Formula, Symmetry, Case, Method, Remark, Result
AlPt4Sc2Ge, Amm2, "(010) surface plane, 7.0 Å slab", HSE06, -, density of states within about 0.2 eV of the Fermi level 0.318 states/eV per atom
CuMg3Sr, P21/m, "(001) surface plane, 13.7 Å slab", PBEsol, -, density of states within about 0.2 eV of the Fermi level 0.684 states/eV per atom
MnCu4Se4, I-42m, "(001) surface plane, 22.2 Å slab", BLYP, -, density of states within about 0.2 eV of the Fermi level 0.427 states/eV per atom; spin polarisation near the Fermi level 83.52 %; largest spin moment on one atom 3.528 μB
D019 SnTi3, -, "(10-10) surface plane, 5.1 Å slab", PBEsol, -, density of states within about 0.2 eV of the Fermi level 1.902 states/eV per atom
Au3Ge2, P-1, "(010) surface, 10.5 Å film", r2SCAN, -, density of states within about 0.2 eV of the Fermi level 0.410 states/eV per atom
TlK, -, "thin (11-20)-oriented layer, approximately 11 Å thick, with Hg on the outermost Tl sites", LDA, "doubtful: the cells may differ in a second way, such as a distortion that only some of them made, so their differences needn't come from the stated change", density of states within about 0.2 eV of the Fermi level 0.772 states/eV per atom
BiHf4AsP2, P-6m2, "(11-20) surface plane, 7.5 Å slab", HSE06, -, density of states within about 0.2 eV of the Fermi level 0.410 states/eV per atom
CuAg3, P4/nmm, "(100) surface plane, 5.7 Å slab", HSE06, -, density of states within about 0.2 eV of the Fermi level 0.245 states/eV per atom
Rh3V, P63/mmc, -, vdW-DF-cx, -, density of states within about 0.2 eV of the Fermi level 0.649 states/eV per atom
Zr2Ta2WC5, C2/m, "(100) surface, 9.2 Å film", PBEsol, -, density of states within about 0.2 eV of the Fermi level 0.312 states/eV per atom
AlCu2Ba, Pmmn, "(010) surface plane, 13.9 Å slab", r²SCAN+D4, doubtful, density of states within about 0.2 eV of the Fermi level 0.550 states/eV per atom
Sc2Pd2Sn, P4/mbm, "(100) surface, 7.5 Å film", r2SCAN, -, density of states within about 0.2 eV of the Fermi level 0.502 states/eV per atom
InAg3Au, R3m, -, r2SCAN, -, density of states within about 0.2 eV of the Fermi level 0.272 states/eV per atom
Cu7Ag2, I4/mmm, -, r2SCAN, -, density of states within about 0.2 eV of the Fermi level 0.288 states/eV per atom
InCu8, I4/mmm, "(100) surface plane, 7.8 Å slab", HISS, doubtful, density of states within about 0.2 eV of the Fermi level 0.218 states/eV per atom
NiWSi, -, "thin (001)-oriented layer, thickness t ≈ 10 Å (ordered-cell indices)", HSEsol, -, density of states within about 0.2 eV of the Fermi level 0.413 states/eV per atom
HfGa2, Cmmm, "(100) surface, 5.9 Å film", r2SCAN, -, density of states within about 0.2 eV of the Fermi level 0.461 states/eV per atom
vanadium tetraphosphide, C2/m, "(001) surface plane, 4.9 Å slab", r²SCAN-L, -, density of states within about 0.2 eV of the Fermi level 0.821 states/eV per atom
V3B2, P4/mbm, -, LDA, -, density of states within about 0.2 eV of the Fermi level 0.368 states/eV per atom
W8Ta2Ti, -, "thin (001)-oriented layer, about 14 Å thick, orientation given in the ordered crystal's axes, with molybdenum in place of the outermost tungsten", WC, -, density of states within about 0.2 eV of the Fermi level 0.771 states/eV per atom
MoV2, -, "thin (110)-oriented layer, approximately 11 Å thick, with Nb on the outermost V sites", rev-vdW-DF2, -, density of states within about 0.2 eV of the Fermi level 0.842 states/eV per atom
AuPtCa4, P4/mmm, "(101) surface plane, 16.2 Å slab", r²SCAN+D3(BJ), -, density of states within about 0.2 eV of the Fermi level 0.386 states/eV per atom
Ta6Mo, R-3, "(10-11) surface, 8.2 Å film", PBEsol, -, density of states within about 0.2 eV of the Fermi level 1.143 states/eV per atom
Ni2Co5, -, "thin (001)-oriented layer, approx. thickness: 11 Å, orientation: {210} (parent cubic basis), substitution: Fe for outermost Co", PBEsol, -, density of states within about 0.2 eV of the Fermi level 1.024 states/eV per atom; spin polarisation near the Fermi level -67.98 %; largest spin moment on one atom 2.993 μB
ZnCu2AuY4, R-3m, "(10-10) surface plane, 7.1 Å slab", r2SCAN, -, density of states within about 0.2 eV of the Fermi level 0.843 states/eV per atom
AlB2-type thorium disilicide, -, -, GAM, -, density of states within about 0.2 eV of the Fermi level 0.491 states/eV per atom; mean Fermi velocity 6.373 10⁵ m/s
ZnNb4Ti4, I4/mmm, "(100) surface plane, 9.4 Å slab", LDA, -, density of states within about 0.2 eV of the Fermi level 1.343 states/eV per atom
CaMnSb2, P4/nmm, "(100) surface, 10.7 Å film", rev-vdW-DF2, not the ground state, density of states within about 0.2 eV of the Fermi level 0.687 states/eV per atom; spin polarisation near the Fermi level -9.49 %; largest spin moment on one atom 2.763 μB
Ga5InMg6, C2/m, "(010) surface plane, 6.4 Å slab", PBEsol, -, density of states within about 0.2 eV of the Fermi level 0.527 states/eV per atom
Cu4NiPt4, -, "thin (001)-oriented layer, thickness t ≈ 7 Å (ordered-cell indices)", LDA (VWN), -, density of states within about 0.2 eV of the Fermi level 1.077 states/eV per atom
MnFe2PdNi2, P4/mmm, "(110) surface, 7.4 Å film", HSE06, -, density of states within about 0.2 eV of the Fermi level 0.253 states/eV per atom; spin polarisation near the Fermi level -22.19 %; largest spin moment on one atom 4.311 μB
TaNi3, -, "(0001) film, about 13 Å thick", vdW-DF-cx, -, density of states within about 0.2 eV of the Fermi level 0.435 states/eV per atom